Computed values

1. PaY<sub>3</sub>K<sub>3</sub>S<sub>8</sub> (R-3m, no. 166): r2SCAN+rVV10 absolute value of the spin moment μ<sub>S</sub> at the Pa site (SOC included) 0.81 Bohr magnetons, spin contribution to the total magnetic moment with SOC 0.93 μB per formula unit
2. SnAuMgLi (F-43m, no. 216): r²SCAN theoretical E<sub>g</sub> (with SOC) 0.00 eV
3. Al<sub>4</sub>NiY (Cmcm, no. 63): r²SCAN Y 4d PDOS per atom integrated over occupied states 2.4, DOS-weighted average of E − E<sub>F</sub> over occupied Y 4d states -2.51 eV, Ni 3d PDOS per atom integrated over occupied states 8.9, DOS-weighted average of E − E<sub>F</sub> over occupied Ni 3d states -2.61 eV, Al 3p PDOS per atom integrated over occupied states 2.2, DOS-weighted average of E − E<sub>F</sub> over occupied Al 3p states -3.52 eV
4. PS<sub>2</sub>F (Pnna, no. 52): HSE theoretical minimum direct energy gap 3.06 eV, theoretical E<sub>g</sub> (with SOC) 2.85 eV
5. Bi<sub>4</sub>La<sub>2</sub>O<sub>9</sub> (C2, no. 5): r²SCAN stiffness coefficient c<sub>46</sub> 5.9 GPa
6. CsAgMnTe2 (Cmme): r2SCAN+rVV10 theoretical band gap 1.96 eV
7. Ca4Al3Si (Pmm2): r²SCAN g(E<sub>F</sub>) 0.64 per eV per atom
8. AgBi4Te7 (P-3m1): r2SCAN+rVV10 ε″ (interband, 0.5 eV) 44, ε″ (interband, 0.75 eV) 15, ε″ (interband, 1 eV) 7.5, ε″ (interband, 1.25 eV) 5.8, ε″ (interband, 1.5 eV) 14, ε″ (interband, 2 eV) 49
9. In<sub>4</sub>Ba<sub>3</sub>Ge<sub>4</sub> (Immm, no. 71): r²SCAN (remark: elastically unstable) stiffness coefficient c<sub>11</sub> 65.0 GPa, stiffness coefficient c<sub>12</sub> 37.4 GPa, stiffness coefficient c<sub>13</sub> 28.0 GPa, stiffness coefficient c<sub>22</sub> 59.4 GPa, stiffness coefficient c<sub>23</sub> 25.0 GPa, stiffness coefficient c<sub>33</sub> 73.6 GPa
10. RhMo<sub>2</sub>Nb<sub>3</sub> (Cmmm, no. 65): r²SCAN formation enthalpy -0.24 eV atom⁻¹
11. KTbMgBr6 (P-31c): r2SCAN+rVV10 in-plane electron effective mass m*<sub>ab</sub> 1.8 m_e, electron effective mass along c 6.3 m_e
12. ZrNbP (Pnma): r²SCAN average Bader volume of Zr 14.8 Å³, average Bader volume of Nb 16.7 Å³, average Bader volume of P 19.8 Å³